Calculated properties

r²SCAN and HSE06 predicts that GaMoSbO₆ in P4₂nm, no. 102 has an electronic permittivity of 4.82, an ionic permittivity of 10.2, a refractive index of 2.20, a birefringence of 0.152, a reflectance below the gap of 0.140 and an electronic polarisability of 13.3 Å³ per formula unit.